Simulation summary

Within r2SCAN, hexagonal Ti3InN2 in No. 194 (face: (0 0 1), rich: N) is found to have a surface energy of the most stable (001) termination in the N-rich limit of 0.92 J/m^2 and a work function Φ of the lowest-energy (001) surface termination at the N-rich limit of 3.98 eV.

Within PBEsol, hexagonal Ti3HgN2 in No. 194 (face: (0 0 1), rich: N) is found to have a surface energy of the most stable (001) termination in the N-rich limit of 0.82 J/m^2 and a work function Φ of the lowest-energy (001) surface termination at the N-rich limit of 4.62 eV.